We ran DFT-LDA on ordered GeS0.5Se1.25Te0.25 (space group P3m1, no. 156) and found that its density of states within about 0.4 eV of the Fermi energy is 0.359 states/eV per atom.

We ran HSE on ordered Y2Hf0.5Zr0.5Zn3 (space group C2/m, no. 12) and found that its density of states within about 0.4 eV of the Fermi energy is 0.656 states/eV per atom.

When Mg4Sc4CoNi (space group Cmmm) is calculated with GGA-PBEsol, the density of states within about 0.4 eV of the Fermi energy is 0.680 states/eV per atom, the spin polarisation in the vicinity of the Fermi level is -1.70 %, the Hill shear modulus is 31.28 GPa, the E_VRH is 79.80 GPa, the highest Γ-point phonon frequency of the simulation cell is 269.3 cm^-1 and the largest single-site spin moment (m_max) is 0.272 μ_B.

We ran optPBE-vdW on Hf2Zr2S5Te3 (space group Pm) and found that its density of states within about 0.4 eV of the Fermi energy is 0.180 states/eV per atom.

We ran SOGGA on Nb3Mo (space group C2/m, no. 12) and found that its density of states within about 0.4 eV of the Fermi energy is 0.994 states/eV per atom.

We ran SCAN+rVV10 on θ-Al2Cu (space group I4/mcm, no. 140) and found that its density of states within about 0.4 eV of the Fermi energy is 0.328 states/eV per atom.

When Ta3NbMo3Pt (space group Pmmm, no. 47) is calculated with r²SCAN+D3(BJ)-ATM, the density of states within about 0.4 eV of the Fermi energy is 0.584 states/eV per atom and the energy relative to the composition-weighted average of Nb4Mo3Pt and Ta4Mo3Pt in their Pmmm forms is 3.201 meV/atom.

When Ta8MnMo (space group P-1, no. 2) is calculated with v2-sregTM, the density of states within about 0.4 eV of the Fermi energy is 0.898 states/eV per atom.

When Y2Zr4Pt5Rh (space group I4/mmm, no. 139) is calculated with HSE, the density of states within about 0.4 eV of the Fermi energy is 0.521 states/eV per atom.

When Sc8Zr2ZnIn (space group I4/mmm) is calculated with vdW-DF-cx, the density of states within about 0.4 eV of the Fermi energy is 1.356 states/eV per atom.

When V9TiRe2 (space group Cmmm, no. 65) is calculated with DFT-LDA, the density of states within about 0.4 eV of the Fermi energy is 1.245 states/eV per atom.

We ran GGA-PBEsol on VNi2 (space group Cmcm, no. 63) and found that its density of states within about 0.4 eV of the Fermi energy is 0.935 states/eV per atom, its spin polarisation in the vicinity of the Fermi level is 0.96 %, its Hill shear modulus is 90.38 GPa, its E_VRH is 240.0 GPa, its highest Γ-point phonon frequency of the simulation cell is 286.8 cm^-1 and its largest single-site spin moment (m_max) is 0.350 μ_B.

We ran TM on SrAgGe3 (space group Fmm2, no. 42) and found that its density of states within about 0.4 eV of the Fermi energy is 0.271 states/eV per atom.

We ran TM on La4Cu3Ge (space group Pmm2, no. 25) and found that its density of states within about 0.4 eV of the Fermi energy is 1.043 states/eV per atom.

When TiSnPt2Se8 (space group P2/m, no. 10) is calculated with optB88-vdW, the density of states within about 0.4 eV of the Fermi energy is 0.287 states/eV per atom.

We ran r²SCAN+SOC on TiMoNbC3 (space group C2, no. 5) and found that its density of states within about 0.4 eV of the Fermi energy is 0.388 states/eV per atom.

We ran DFT-LDA on Zr8CoNi3 (space group P422) and found that its density of states within about 0.4 eV of the Fermi energy is 1.183 states/eV per atom.

When WC-type VN is calculated with revTPSS, the density of states within about 0.4 eV of the Fermi energy is 0.215 states/eV per atom.

We ran HSE on MgInGa4S8 (space group F-43m, no. 216) and found that its density of states within about 0.4 eV of the Fermi energy is 0.163 states/eV per atom.

When Ga3N2As (space group P3m1, no. 156) is calculated with rev-vdW-DF2, the density of states within about 0.4 eV of the Fermi energy is 0.143 states/eV per atom.

We ran DFT-LDA on Ga2Al4N3As3 (space group P3m1) and found that its density of states within about 0.4 eV of the Fermi energy is 0.088 states/eV per atom.

When Ca3W2N6 (space group I4/mmm) (-3.6% biaxial strain in the (001) plane) is calculated with HSE, the density of states within about 0.4 eV of the Fermi energy is 0.059 states/eV per atom, the strain energy is 41.31 meV/atom and the direction-averaged in-plane stress σip (positive for tension) is -13.87 GPa.

We ran GGA-PBEsol on Ti2NbAl9 (space group Fmmm, no. 69) and found that its density of states within about 0.4 eV of the Fermi energy is 0.360 states/eV per atom, its Hill shear modulus is 99.70 GPa, its E_VRH is 233.8 GPa, its highest Γ-point phonon frequency of the simulation cell is 378.1 cm^-1, its energy relative to the composition-weighted average of TiAl3 and NbAl3 in their I4/mmm forms is -0.967 meV/atom and its Poisson's ratio (Voigt–Reuss–Hill average) is 0.172.

When ZrTaAg (space group P4/nmm, no. 129) is calculated with rVV10, the density of states within about 0.4 eV of the Fermi energy is 0.860 states/eV per atom.

When ordered MgZn2Sb1.5As0.5 (space group Cm, no. 8) is calculated with r²SCAN, the density of states within about 0.4 eV of the Fermi energy is 0.117 states/eV per atom.

When RuPt3 (space group Pm-3m) is calculated with HSE, the density of states within about 0.4 eV of the Fermi energy is 0.927 states/eV per atom.

We ran r²SCAN on Mn2NiPt9 (space group P-3m1, no. 164) and found that its density of states within about 0.4 eV of the Fermi energy is 0.807 states/eV per atom, its spin polarisation in the vicinity of the Fermi level is -8.97 %, its largest single-site spin moment (m_max) is 4.128 μ_B and its energy relative to the composition-weighted average of MnPt3 and NiPt3 in their Pm-3m forms is 9.542 meV/atom.

We ran rev-vdW-DF2 on FeBe3 (space group P4/mmm, no. 123) (+1.6% [110] uniaxial strain, lateral dimensions fixed) (remark: not the ground state) and found that its density of states within about 0.4 eV of the Fermi energy is 0.546 states/eV per atom, its largest single-site spin moment (m_max) is 1.038 μ_B, its strain energy is 2.262 meV/atom and its uniaxial stress (tension positive) is 5.096 GPa.

When hexagonal MoP is calculated with rev-vdW-DF2, the density of states within about 0.4 eV of the Fermi energy is 0.413 states/eV per atom.

When Ca2Zn4B4ON (space group Cmmm, no. 65) is calculated with r²SCAN, the density of states within about 0.4 eV of the Fermi energy is 0.218 states/eV per atom.

When Ti5NbC3N3 (space group P3m1, no. 156) is calculated with SG4, the density of states within about 0.4 eV of the Fermi energy is 0.330 states/eV per atom.

We ran HSE on Pt4Ge (space group Cmmm, no. 65) and found that its density of states within about 0.4 eV of the Fermi energy is 0.406 states/eV per atom.